Simulation summary

| compound | space group | functional | E$_{mix}$ (ref. Sr$_{2}$PdNiAs$_{4}$ and Ca$_{2}$PdNiAs$_{4}$, both Amm2) [meV atom⁻¹] |
|---|---|---|---|
| SrCaPdNiAs$_{4}$ | P1, no. 1 | MACE-MPA-0 (machine-learned potential) | 2.461 |